DFT results

compound, space group, system, functional, result, experiment
Zr2Pd2GaBi, I-42d, -, DFT (r2SCAN), density 8.85 g/cm³; formation energy ΔEcp relative to the most competing phases -19 meV/atom; atomisation energy per atom 4.83 eV atom⁻¹, -
BaBr2F, C2/m, -, r2SCAN+rVV10, density 4.78 g/cm³; formation energy ΔEcp relative to the most competing phases 29 meV/atom; atomisation energy per atom 4.10 eV atom⁻¹, -
YVO4, I41/amd, -, DFT (r2SCAN), density 4.24 g/cm³; formation energy ΔEcp relative to the most competing phases -200 meV/atom; atomisation energy per atom 6.65 eV atom⁻¹, "density 4.23 g/cm³ (zircon, single crystal)"
CaInGa, P63mc, -, DFT (r2SCAN), density 5.19 g/cm³; atomisation energy per atom 3.02 eV atom⁻¹; total density of states (TDOS) at EF 0.101 per eV per atom, -
low-pressure Mg3BN3, -, -, r2SCAN+rVV10, density 2.43 g/cm³; atomisation energy per atom 4.80 eV atom⁻¹, "density 2.39 g/cm³ (hexagonal, Mg3BN3(I), low-pressure phase)"
Zn2GaTe2Cl3, Cm, -, r2SCAN+rVV10, density 4.13 g/cm³; atomisation energy per atom 2.86 eV atom⁻¹, -
NbPO5, P1, without spin polarization, DFT (r2SCAN), density 3.39 g/cm³; atomisation energy per atom 6.09 eV atom⁻¹, -
Cs3LiO, P63/mcm, -, DFT (r2SCAN), density 2.33 g/cm³; formation energy ΔEcp relative to the most competing phases 131 meV/atom; atomisation energy per atom 2.12 eV atom⁻¹; total density of states (TDOS) at EF 0.52 per eV per atom, -
LiZrRhPt, F-43m, -, DFT (r2SCAN), density 10.53 g/cm³; atomisation energy per atom 5.42 eV atom⁻¹; total density of states (TDOS) at EF 0.35 per eV per atom, -
Sr3TiNb4O15, P4bm, -, DFT (r2SCAN), density 5.04 g/cm³; formation energy ΔEcp relative to the most competing phases 48 meV/atom; atomisation energy per atom 6.56 eV atom⁻¹, -
TbSc4S5, C2/m, -, DFT (r2SCAN), density 4.50 g/cm³; formation energy ΔEcp relative to the most competing phases 26 meV/atom; total density of states (TDOS) at EF 0.48 per eV per atom, -
RbSbSeS, Cc, -, r2SCAN+rVV10, density 3.94 g/cm³; atomisation energy per atom 3.18 eV atom⁻¹, -